We ran r2SCAN+rVV10, with faces that a learned potential relaxed and DFT didn't on orthorhombic La2ZnO4 (space group Pnma, orthorhombic) and found that its 5 nm particle formation energy from slabs optimized with a machine learning potential rather than DFT is -2.963 eV atom⁻¹.
When tetragonal Ag3Hg2In3Te8 (space group P-4, tetragonal) is calculated with r2SCAN+rVV10, with faces that a learned potential relaxed and DFT didn't, the 5 nm particle formation energy from slabs optimized with a machine learning potential rather than DFT is -0.181 eV atom⁻¹.
We ran r2SCAN, with faces that a learned potential relaxed and DFT didn't on tetragonal TlNi2S2 (space group I4/mmm, tetragonal) and found that its 5 nm particle formation energy from slabs optimized with a machine learning potential rather than DFT is -0.316 eV atom⁻¹.
When hexagonal FeNb3S6 (space group P6322, hexagonal) is calculated with r2SCAN, with faces that a learned potential relaxed and DFT didn't, the 5 nm particle formation energy from slabs optimized with a machine learning potential rather than DFT is -1.021 eV atom⁻¹.
When rhombohedral In2(CN2)3 (space group R-3c, rhombohedral) is calculated with r2SCAN, with faces that a learned potential relaxed and DFT didn't, the 5 nm particle formation energy from slabs optimized with a machine learning potential rather than DFT is 0.034 eV atom⁻¹.
We ran r2SCAN+rVV10, with faces that a learned potential relaxed and DFT didn't on hexagonal RhTa3S6 (space group P6322, hexagonal) and found that its 5 nm particle formation energy from slabs optimized with a machine learning potential rather than DFT is -0.981 eV atom⁻¹.
When tetragonal Nb5Ni4P4 (space group I4/m, tetragonal) (face: (0 0 1)) is calculated with r2SCAN, with faces that a learned potential relaxed and DFT didn't, the 5 nm particle formation energy from slabs optimized with a machine learning potential rather than DFT is -0.665 eV atom⁻¹.
We ran r2SCAN+rVV10, with faces that a learned potential relaxed and DFT didn't on monoclinic CsGaS3 (space group P21/c, monoclinic) and found that its 5 nm particle formation energy from slabs optimized with a machine learning potential rather than DFT is -0.948 eV atom⁻¹.
We ran r2SCAN+rVV10, with faces that a learned potential relaxed and DFT didn't on rhombohedral La7Mo7O30 (space group R-3, rhombohedral) and found that its 5 nm particle formation energy from slabs optimized with a machine learning potential rather than DFT is -2.863 eV atom⁻¹.
When orthorhombic Pr6GeN4 (space group Cmcm, orthorhombic) is calculated with r2SCAN, with faces that a learned potential relaxed and DFT didn't, the 5 nm particle formation energy from slabs optimized with a machine learning potential rather than DFT is -1.090 eV atom⁻¹.
We ran r2SCAN, with faces that a learned potential relaxed and DFT didn't on trigonal Y2AuGa3 (space group P3m1, trigonal) and found that its 5 nm particle formation energy from slabs optimized with a machine learning potential rather than DFT is -0.581 eV atom⁻¹.
We ran r2SCAN, with faces that a learned potential relaxed and DFT didn't on RuNbO4 (space group Cmmm) and found that its 5 nm particle formation energy from slabs optimized with a machine learning potential rather than DFT is -1.902 eV atom⁻¹.